Calculations on V4WOs in Cmmm with AM05 yield a density of states within about 0.2 eV of the Fermi energy of 0.488 states/eV per atom. Calculations on ScBiS3 in R3c (+0.8% axial strain in the [1-100] direction) with hybrid DFT (HSE06) yield a calculated bandgap of 2.46 eV. With revTPSS, we obtain for TaSe2 in R-3m (biaxially strained by +3% in the (0001) plane) a calculated bandgap of 0.00 eV. In experiments on unstrained TaSe2 (2H, P63/mmc), the band gap is 0 eV (a metal, no gap). Calculations on Mg2Hg2ZnS5 in Cm with hybrid DFT (HSE06) yield a calculated bandgap of 2.12 eV.